Simulation summary

| formula | system | functional | remark | result |
|---|---|---|---|---|
| polar orthorhombic (Pca21) HfO2 with In on 3.12% of the cation sites and Ta on 3.12% of the cation sites | stress-free, one quasi-random Hf30InTaO64 cell, uniform polarization reversal with oxygen crossing the cation planes, through Pbcm | DFT-LDA | not checked against measurements | ferroelectric switching barrier 161.1 meV per formula unit; energy of the polarization-reversed state with respect to the starting state, for a fixed dopant arrangement -0.1 meV per formula unit; Psp (half the switching charge along c) 67.6 μC cm⁻² |
| polar Pca2₁ ZrO2 containing Gd on 6.25% of cation sites together with compensating O-site vacancies on 1.56% of O sites | fully relaxed, one Zr30Gd2O63 SQS, lowest unconstrained polarization switching pathway found for 32 f.u. | DFT (PBEsol) | not checked against measurements | ferroelectric switching barrier 16.1 meV per formula unit |
| polar o-phase of Hf0.5Zr0.5O2 (Pca2₁) | (001) epitaxial film, +1% biaxial strain, alloy modeled by one Hf16Zr16O64 SQS, polarization reversal of 32 formula units along the lowest path found without constraints | r2SCAN+rVV10 | not checked against measurements; the path passes a structure below both polar states; the saddle is unconfirmed | ferroelectric switching barrier 32.4 meV per formula unit |
| polar orthorhombic (space group No. 29) ZrO2 co-substituted with La (3.12% of cation sites) and Gd (3.12% of cation sites) plus compensating O-site vacancies (1.56% of O sites) | zero stress, single Zr30LaGdO63 SQS, homogeneous polarization switching via Pbcm, O ions crossing the cation planes | r2SCAN+rVV10 | not checked against measurements | ferroelectric switching barrier 121.8 meV per formula unit; energy of the polarization-reversed state with respect to the starting state, for a fixed dopant arrangement -3.7 meV per formula unit; Psp (half the switching charge along c) 65.0 μC cm⁻² |
| polar o-phase of HfO2 (Pca2₁) | (001) thin film, -2% epitaxial strain, lowest unconstrained path found for ferroelectric switching of 32 f.u. | DFT-LDA | not checked against measurements | ferroelectric switching barrier 34.0 meV per formula unit |
| W-substituted orthorhombic Pca2_1 Hf0.5Zr0.5O2 (W on 12.5% of cation sites) compensated by vacancies on 6.25% of cation sites | zero stress, single Zr14Hf12W4O64 SQS, homogeneous polarization switching via Pbcm, O ions crossing the cation planes | DFT-LDA | not checked against measurements; the polar phase is strongly distorted | ferroelectric switching barrier 154.1 meV per formula unit; energy of the polarization-reversed state with respect to the starting state, for a fixed dopant arrangement -11.7 meV per formula unit; Psp (half the switching charge along c) 78.9 μC cm⁻² |
| wurtzite AlN with Sc on 50% of the cation sites | stress-free, one quasi-random Al24Sc24N48 cell, uniform polarization reversal through the layered hexagonal structure | r2SCAN meta-GGA | not checked against measurements | ferroelectric switching barrier 24.9 meV per formula unit; energy of the polarization-reversed state with respect to the starting state, for a fixed dopant arrangement 2.4 meV per formula unit |
| polar orthorhombic (Pca21) ZrO2 with Gd on 6.25% of the cation sites, Sc on 6.25% of the cation sites and compensating vacancies on 3.12% of the O sites | stress-free, one quasi-random Zr28Gd2Sc2O62 cell, uniform polarization reversal with the polar and spacer layers swapping roles | r2SCAN meta-GGA | not checked against measurements; a more distorted form of the stress-free polar phase is lower | ferroelectric switching barrier 19.7 meV per formula unit; energy of the polarization-reversed state with respect to the starting state, for a fixed dopant arrangement 14.8 meV per formula unit; Psp (half the switching charge along c) 39.8 μC cm⁻² |
| Zn and W co-doped wurtzite AlN (6.25% and 2.08% of cation sites, respectively) | fully relaxed, one Al44Zn3WN48 SQS, lowest unconstrained polarization switching pathway found for 48 f.u. | r2SCAN+rVV10 | not checked against measurements | ferroelectric switching barrier 77.3 meV per formula unit |
| wurtzite Al0.75Sc0.25N with Be on 4.17% of the cation sites and O on 4.17% of the anion sites | 0 GPa, one Al34Sc12Be2N46O2 quasirandom supercell, spatially uniform +P to −P switching through P6_3/mmc | r2SCAN+rVV10 | not checked against measurements | ferroelectric switching barrier 123.4 meV per formula unit; energy of the polarization-reversed state with respect to the starting state, for a fixed dopant arrangement 6.4 meV per formula unit; Psp (half the switching charge along c) 114.9 μC cm⁻² |
| polar orthorhombic (Pca21) Hf0.5Zr0.5O2 with Sc on 6.25% of the cation sites and compensating vacancies on 1.56% of the O sites | (001) film at -3% biaxial strain, one quasi-random Hf15Zr15Sc2O63 cell, uniform polarization reversal through the tetragonal structure | HSE06 on r2SCAN+rVV10 geometries | not checked against measurements | ferroelectric switching barrier 43.8 meV per formula unit |
| In-doped wurtzite GaN with In on 33.3% of cation sites | Ga32In16N48 SQS (one configuration), (0001) film strained biaxially by +3%, homogeneous +P to -P or reverse switching through the layered hexagonal structure | r2SCAN+rVV10 | not checked against measurements | ferroelectric switching barrier 379.2 meV per formula unit; energy of the polarization-reversed state with respect to the starting state, for a fixed dopant arrangement 0.2 meV per formula unit; Psp (half the switching charge along c) 112.5 μC cm⁻² |
| wz-AlN with Sc on 50% of all cation sites, added plane by plane to adjacent (0001) layers | σ = 0, Al24Sc24N48 cell, uniform +P → layered hexagonal → −P switching | HSE06 on r2SCAN+rVV10 geometries | not checked against measurements | ferroelectric switching barrier 37.1 meV per formula unit |
| wurtzite AlN with Be on 2.08% of the cation sites and O on 2.08% of the anion sites | fully relaxed, one Al47BeN47O SQS, lowest unconstrained polarization switching pathway found for 48 f.u. | r2SCAN+rVV10 | not checked against measurements | ferroelectric switching barrier 91.1 meV per formula unit |
| wurtzite GaN with Mg on 25% of the cation sites and Si on 25% of the cation sites | stress-free, one quasi-random Ga24Mg12Si12N48 cell, lowest unconstrained path found for polarization reversal in 48 formula units | DFT-LDA | not checked against measurements | ferroelectric switching barrier 108.8 meV per formula unit |
| polar Pca2₁ phase of ZrO2 with 6.25 cat.% Ti | (001) epitaxial film, -1% biaxial strain, alloy modeled by one Zr30Ti2O64 SQS, polarization reversal of 32 formula units along the lowest path found without constraints | HSE06 on r2SCAN+rVV10 geometries | not checked against measurements; the path passes a structure below both polar states | ferroelectric switching barrier 35.8 meV per formula unit |